aluminium arsenide (AlAs) (space group F-43m), perfect dislocation of pure screw character, 1/2⟨110⟩ dislocation, line along ⟨110⟩, most stable core structure found, dipole array with a core–core distance of 19 Å
functional: dielectric-dependent r²SCAN hybrid on r²SCAN geometries
remark: not checked against measurements; a split core, whose energy depends on the cell; the lowest core is split in two, so its energy depends on the cell
dislocation line energy (core + elastic), average of two unlike cores: 0.814 eV/Å